Simulation summary

## Si3Ge (P-4m2) with Ga on 12.5% of the Ge sites (1.5×10²¹ cm⁻³), ordered alloy, periodic array of neutral dopants, at the undoped r2SCAN lattice, no spin-orbit coupling
HSE06 on r2SCAN geometries results
remark: not checked against measurements
valence band maximum minus Fermi energy for the pristine crystal with an equal number of holes in the rigid-band picture: 0.423 eV
DOS at the Fermi level in the rigid-band approximation (undoped host, same hole density): 5.9e+21 per eV per cm³

## CH$_{4}$ on partially silylated alpha-cristobalite SiO$_{2}$(101) with 2.4 OSiMe3 and 2.4 OH per nm², coverage 0.61 per nm², intact
HSE06-D3//r2SCAN+rVV10 results
remark: not checked against measurements; one of several forms of this termination
energy of adsorption, negative when adsorption is favorable: -0.23 eV

## Al-site Mg paired with Al-site Hf at the (11-20) 180° domain boundary in AlN (wurtzite), the armchair inversion boundary, charge 0, defect at (0.333, 0.667, 0) and (-0.333, 0.333, -0.5) of the non-polar parent's cell, one defect per 107 Å² of wall
HSE06 on r2SCAN+rVV10 geometries results
remark: not checked against measurements
E$_{b}$ to the domain wall (positive if attractive): 0.034 eV
defect energy offset between the two domains, magnitude: 0.068 eV

## amorphous form of InGaZnO$_{4}$, In atom (bonded to 5 O; to 6 O without the defect; 2.42 Å from the defect) at an O vacancy holding two H (charge 0; as two H on metals; the missing O was bonded to 3 In and 1 Zn; nearest metals In at 2.1 Å, In at 2.3 Å, Zn at 2.3 Å, In at 2.4 Å and Zn at 2.9 Å)
HSE06 on r2SCAN geometries results
remark: such values missed their lab check, which had only other elements; a learned potential made the glass; includes a lasting rearrangement of the glass
¹¹⁵In quadrupole coupling C_Q (eQV_zz/h): -175 MHz

## clean (110) facet of W, reaction Hf(NMe2)4 → Hf(NMe2)3* + NMe2* (Hf(NMe2)4 = tetrakis(dimethylamido)hafnium) at a full inhibitor layer of (dimethylamino)trimethylsilane (bound by SiMe3(NMe2) → SiC5H14N* + ½ H2; 2.0 per nm²), 1.48 nm² cell
r2SCAN+rVV10 results
remark: an unconfirmed saddle; other bonds change too; the inhibitors move aside, over an unknown barrier
reacting Hf···N separation at the transition state: 2.78 Å
reacting N···W separation at the transition state: 2.29 Å

## dissociation of an isolated TaO(NH$_{2}$) molecule into Ta(NH$_{2}$) and O⁻ upon capture of a free electron
B2GP-PLYP-D3(BJ)//ωB97X-D3(BJ) results
remark: not checked against measurements; spin-contaminated
thermochemical threshold E$_{th}$(0 K): 6.77 eV

## monoclinic hafnium(IV) oxide, interstitial boron (B$_{i}$), net spin 1 μB at charge -2 and 0 μB at charge -3, in a metastable form at charge -2
DD-r2SCAN results
remark: one charge is never the lowest (negative U); such values missed their lab check
vertical emission energy for recombination of a conduction band electron with the defect in charge state -2: 0.61 eV
vertical absorption energy for exciting an electron from the defect at charge -3 to the conduction band: 2.49 eV

## hydrogenated amorphous silicon carbonitride (a-SiCN:H, 39 at.% H, Si$_{36}$N$_{22}$C$_{28}$H$_{54}$ cell), one HF molecule, at one cell's lowest site, centred 2.23 Å from the nearest atom of the undisturbed glass, closest contact H to N 1.54 Å
rev-vdW-DF2 on r2SCAN+rVV10 geometries results
remark: not checked against measurements; the glass is a bond-switching model; for the intact gas, which may also react with the glass
binding energy of the dissolved species in the host (free gas as zero, negative if bound): -0.83 eV

## a-Si$_{3}$N$_{4}$ surface bearing 4.3 NH$_{2}$ groups and 4.3 NH groups per nm², dicarbonyl(cyclopentadienyl)(ethyl)ruthenium adsorbed on a full inhibitor layer of acetylacetone (enol) (bound by Hacac + NH2* → C5H7O2* + NH3; 3.4 per nm²), less one molecule per cell,, 1.16 nm² cell
ωB97M-V//r2SCAN+rVV10 results
remark: not checked against measurements; one patch of a glass that a learned potential made; the slab has a lower form
E$_{ads}$ of the molecule (negative = bound): -0.93 eV

## CH$_{3}$CCH/Mo(321)
optB88-vdW//rev-vdW-DF2 results
remark: the same calculation in rev-vdW-DF2 missed its lab check on binding energies
ΔG of adsorption at 200 °C and a pressure of 10 Pa, harmonic adsorbate model: -2.29 eV
ΔG of adsorption at 300 °C and a pressure of 10 Pa, harmonic adsorbate model: -2.03 eV
ΔG of adsorption at 400 °C and a pressure of 10 Pa, harmonic adsorbate model: -1.76 eV

## gaseous InF2Cl, name: chlorodifluoroindium
ωB97M-V//ωB97X-D3(BJ) results
In 5s AO contribution to the excess-electron MO (optimized anion): 46 %
In 5p AO contribution to the excess-electron MO (optimized anion): 20 %
F 2p AO contribution to the excess-electron MO (optimized anion): 14 %
Cl 3p AO contribution to the excess-electron MO (optimized anion): 13 %
proportion of the added electron's orbital lying outside the occupied shells of the free atoms at the optimized anion geometry: 7 %
root-mean-square (RMS) radius of the orbital occupied by the extra electron in the geometry-optimized anion: 1.9 Å

## gaseous HCl, name: hydrogen chloride
ωB97M-V//ωB97X-D3(BJ) results
energy change on structural relaxation of the cation after vertical ionization: -0.03 eV